Calculations on AlN₃Ti₂ [C2/m] with r²SCAN+SOC (remark: doubtful: it includes the strain energy of another functional's geometry) yield a ΔHf of -1.68 eV per atom.
With PBE+U, we obtain for Li₄NiO₇Si₂ [Cc] a ΔHf of -2.64 eV per atom.
With DFT (LDA), we obtain for Cs2PbGeCl6 [P4/mmm] (remark: doubtful: it includes the strain energy of another functional's geometry) a ΔHf of -1.66 eV per atom.
With PET-OMAD-S (machine-learned potential), we obtain for orthorhombic GeS2 [Fdd2] (remark: doubtful: it includes the strain energy of another functional's geometry) a ΔHf of -0.34 eV per atom. Experimentally, GeS2 (phase not stated) has a formation enthalpy of -125.4 kJ/mol (298 K).
Calculations on strontium hydride chloride [P6₃/mmc] with DFT-PBEsol yield a ΔHf of -1.56 eV per atom.
With DFT-PBEsol, we obtain for HgO₄Pb₂Pd [P4/mmm] a ΔHf of -0.57 eV per atom.
With DFT (r2SCAN), we obtain for Al₅N₆Y [P3m1] (remark: doubtful: it includes the strain energy of another functional's geometry) a ΔHf of -1.49 eV per atom.
Calculations on AlC₂Mo₃ MAX phase with PET-OMat-S (machine-learned potential) yield a ΔHf of -0.11 eV per atom.
Calculations on C₃GePb₄ [Pmm2] with DFT (LDA) (remark: doubtful: it includes the strain energy of another functional's geometry) yield a ΔHf of 1.14 eV per atom.
Calculations on HfO₈SnZn₄ [P2/m] with MACE-MPA-0 (machine-learned potential) yield a ΔHf of -2.03 eV per atom.
Calculations on Co₈MoNbTa₂ [P3m1] with PET-OMat-S (machine-learned potential) yield a ΔHf of -0.14 eV per atom.
Calculations on ordered TiSi₀.₅Ge₁.₅ [C222₁] with MACE-MPA-0 (machine-learned potential) yield a ΔHf of -0.45 eV per atom.
Calculations on B₁₂PbSi [P4/mmm] with DFT-PBEsol (remark: doubtful: it includes the strain energy of another functional's geometry) yield a ΔHf of 0.31 eV per atom.
Calculations on Au₂PdSn [Fm3̄m] with SevenNet-0 (machine-learned potential) yield a ΔHf of -0.14 eV per atom.
With PBE+U, we obtain for CsF₄V [Pmmn] a ΔHf of -3.23 eV per atom.
Calculations on lithium metaphosphate [R3m] with rev-vdW-DF2 yield a ΔHf of -2.08 eV per atom. Experimentally, LiPO3 (monoclinic, P2/c) has a formation enthalpy of -1254.8 kJ/mol (298 K).
With PET-OMat-S (machine-learned potential), we obtain for In5C3N [P63mc] a ΔHf of 0.78 eV per atom.
Calculations on NbO₆Zr₂ [P3̄m1] with r²SCAN+D3(BJ)-ATM (remark: doubtful: it includes the strain energy of another functional's geometry) yield a ΔHf of -3.31 eV per atom.
Calculations on MnO₃Sb [P4mm] with DFT (LDA) (remark: doubtful: it includes the strain energy of another functional's geometry) yield a ΔHf of -1.57 eV per atom.
Calculations on Ga₁₆Ni₇V₆ [Fm3̄m] with DFT-PBE yield a ΔHf of -0.22 eV per atom.
Calculations on Sr2N [R-3m] with PET-OMAD-S (machine-learned potential) yield a ΔHf of -0.64 eV per atom.
With PET-OMAD-S (machine-learned potential), we obtain for C₃Ge₃NbSi₅ [P3m1] a ΔHf of 0.28 eV per atom.
Calculations on BiScO3 [P3m1] with DFT (LDA) yield a ΔHf of -2.57 eV per atom.
With PBE+U, we obtain for Cs2CoTi2O6 [C2221] a ΔHf of -2.73 eV per atom.